DFT results

monoclinic NaBeInCl4 (P2_1/m)
functional: hybrid DFT (HSE06)
calculated bandgap: 4.5 eV

VTa<sub>3</sub>C<sub>2</sub>As<sub>2</sub> (P3m1)
functional: DFT (r2SCAN)
formation energy per atom: -0.6 eV/atom

Zr2Co3Zn (R-3m)
functional: DFT (r2SCAN)
Zr local moment: -0.27 μ_B
Co local moment: 1.66 μ_B

ZnNi<sub>14</sub>Fe (Amm2)
functional: hybrid DFT (HSE06)
calculated bandgap: 0.0 eV

Sn<sub>2</sub>CuCa (Cmcm), 119Sn Mössbauer spectrum
functional: DFT (r2SCAN)
mean isomer shift δ with respect to CaSnO<sub>3</sub> or SnO<sub>2</sub>: 1.93 mm/s

Mg<sub>3</sub>Y<sub>2</sub> (P4/mmm)
functional: DFT (r2SCAN)
plasma frequency: 2.44 eV
root-mean-square Fermi velocity: 3.19 ×10⁵ m/s
λ × ρ<sub>0</sub>: 31.3 ×10⁻¹⁶ Ω m²
plasma frequency along the direction where it is lowest: 1.90 eV
maximum plasma frequency: 2.66 eV
product of bulk resistivity and mean free path (ρ<sub>0λ</sub>) along the optimal axis: 26.9 ×10⁻¹⁶ Ω m²

aluminium (Al)
functional: DFT (r2SCAN)
average atomic basin volume of aluminum from Bader analysis: 15.9 Å³

Au<sub>4</sub>Mg<sub>2</sub>ScY (R-3m)
functional: DFT (r2SCAN)
real part of the dielectric constant at a wavelength of 633 nm: -7.4
imaginary permittivity ε″ at 633 nm: 5.9

BiRh<sub>6</sub>Mg<sub>5</sub> (Cmmm)
functional: DFT (r2SCAN)
first-neighbor distance r(Mg–Rh): 2.66 Å
first-neighbor distance r(Rh–Bi): 2.72 Å

Sr3Pd2Al2 (Pbcm)
functional: DFT (r2SCAN)
first-neighbor distance r(Pd–Al): 2.62 Å
first-neighbor distance r(Sr–Pd): 3.10 Å
first-neighbor distance r(Sr–Al): 3.15 Å

AcZnSnH (P3m1)
functional: DFT (r2SCAN)
average atomic basin volume of actinium from Bader analysis: 26.4 Å³
average atomic basin volume of zinc from Bader analysis: 17.3 Å³
average atomic basin volume of tin from Bader analysis: 34.1 Å³
average atomic basin volume of hydrogen from Bader analysis: 8.3 Å³

ZrCuTlTe<sub>2</sub>S (Cmcm)
functional: r2SCAN+rVV10
R(450 nm): 39 %
R(550 nm): 41 %
R(633 nm): 42 %
R(650 nm): 42 %

In<sub>7</sub>Mg<sub>5</sub>Ba (Imm2)
functional: DFT (r2SCAN)
spectral position of the reflectivity minimum: 670 nm
reflectivity at the dip wavelength: 72 %

Pd<sub>2</sub>RuLa<sub>4</sub> (C2/m)
functional: DFT (r2SCAN)
formation energy per atom: -0.6 eV/atom

In<sub>2</sub>Ag<sub>5</sub> (Cccm)
functional: DFT (r2SCAN)
imaginary part of the interband dielectric function at 0.5 eV: 102
imaginary part of the interband dielectric function at 0.75 eV: 60
imaginary part of the interband dielectric function at 1 eV: 26
imaginary part of the interband dielectric function at 1.25 eV: 14
imaginary part of the interband dielectric function at 1.5 eV: 11
imaginary part of the interband dielectric function at 2 eV: 11

YSb<sub>3</sub>O<sub>9</sub> (P2<sub>1</sub>/m)
functional: r2SCAN shifted to the HSE06 gap
absorption threshold for vertical transitions at α = 1 μm⁻¹: 3.79 eV
calculated absorption onset energy minus bandgap: 0.41 eV
absorption threshold for vertical transitions at α = 10 μm⁻¹: 4.78 eV
α at 589 nm (direct transitions only): 0.00 per μm
limiting efficiency of a 0.5-micrometre-thick solar cell based on the direct absorption spectrum: 0.3 %